formula, case, theory, remark, "solution energy (rutile GeO2 consumed, monoclinic ZrO2 formed) [eV per Ge]"
a free-standing (101) film of 6 cation layers cut from tetragonal (P42/nmc) ZrO2, "indexed on a 3.6 × 3.6 × 5.2 Å cell, with 2 H2O taken up on each face, doped with 1 Ge for Zr per 45 Å² cell, dopants in the second cation layer", r2SCAN on r2SCAN+rVV10 geometries, not checked against measurements, 0.112